Calculated properties

crystal  symmetry  system  method  remark  result
amorphous HfO₂ with 6.7 OH per 100 Å² of surface  -  reaction O-[C3H9Si]* + Hf(MeCp)2Me(OMe) → O-Hf(MeCp)2(OMe)* + [C3H9Si]Me (Hf(MeCp)2Me(OMe) = methoxo(methyl)bis(methylcyclopentadienyl)hafnium) at a full inhibitor layer of (dimethylamino)trimethylsilane (bound by SiMe3(NMe2) + H* → SiC3H9* + C2H7N; 2.5 per nm²), less one molecule per cell,, 1.19 nm² cell  rev-vdW-DF2//r2SCAN+rVV10  not checked against measurements; an unconfirmed saddle; one patch of a glass that a learned potential made  apparent barrier (transition state vs. separated reactants) 2.05 eV; ΔE‡ (from the adsorbed state) 3.00 eV
polar dissociation of an isolated C₂H₅I molecule to CH₃CHI⁺ and H⁻ by electron impact  -  parent molecule: iodoethane  B2GP-PLYP-D3(BJ)//ωB97X-D3(BJ)  not checked against measurements  thermochemical threshold at 0 K 11.17 eV
CH₂CCHCH + O → CHCHCCH + OH reaction with all species adsorbed on Rh(111)  -  -  optB88-vdW//rev-vdW-DF2  not checked against measurements  ΔE_rxn (species adsorbed separately) 0.27 eV
bare TiN(100)  -  reaction [C5H4N]* + Hf(NMe2)4 → NMe2* + [C5H4N]Hf(NMe2)3* (Hf(NMe2)4 = tetrakis(dimethylamido)hafnium) at a full inhibitor layer of pyridine (bound by pyridine → C5H4N* + ½ H2; 4.5 per nm²), 1.78 nm² cell  r2SCAN+rVV10  not checked against measurements; from a constrained structure, not a true saddle  apparent barrier (transition state vs. separated reactants) 4.99 eV; ΔE‡ (from the adsorbed state) 5.67 eV
monoclinic (P21/c) ZrO2 with Ce on 12.5% of the cation sites, with the dopants filling adjacent cation planes in turn, normal to the polar phase's a axis  -  stress-free, Zr28Ce4O64 cell  PBEsol  not checked against measurements  energy difference from the polar Pca2_1 phase, E − E(Pca2_1) -35.1 meV per formula unit
centrosymmetric orthorhombic (Pbcn) Hf₀.₅Zr₀.₅O₂ with Ti dopants on 6.25% of the metal sites  -  clamped to the polar phase's (001) plane at -3% biaxial strain, in its own lowest orientation, one quasi-random Hf15Zr15Ti2O64 cell  r2SCAN+rVV10  not checked against measurements  relative energy (polar Pca2_1 film = 0) -6.0 meV per formula unit
gas-phase reaction SnCl4(NH3) → SnCl4 + NH3  -  -  a collision-limit estimate on ωB97M(2)//PBE0-D3(BJ)  not checked against measurements  log10 k∞ (s⁻¹), upper bound, 200 °C 10.4; log10 k∞ (s⁻¹), upper bound, 300 °C 11.5; log10 k∞ (s⁻¹), upper bound, 400 °C 12.2
tetragonal hafnium orthosilicate  I4₁/amd  Zn-for-Hf substitution  HSE06  this charge state isn't settled  nearest-neighbour distance dNN of Zn (neighbour: O), charge -2 2.12 Å; Δr(Zn) from the lattice site, q = -2 0.00 Å